CF4 adsorbed at the bare (100) facet of MgO, molecular adsorption, coverage 0.71 nm⁻²; r2SCAN+rVV10; length of the shortest adsorbate-to-surface F-Mg bond 2.63 Å; maximum adsorption-induced C–F bond length change -0.006 Å